Simulation summary

Task: estimate the DFT (LDA) result for RhBaSi (space group P2₁3).
Answer: density of states within about 0.4 eV of the Fermi level 0.713 states/eV per atom